Simulation summary

r2SCAN gives O trapped at a vacancy of Ti in TiC [Fm-3m] (O next to 5 Ti and 2 C, host C displaced off the lattice sites) a nearest O–Ti separation of 2.06 Å, a nearest O–C separation of 2.67 Å, an off-center displacement of O from the vacancy at the nearest ideal C site of 0.17 Å and an O displacement from the center of the nearest Ti vacancy of 2.3 Å.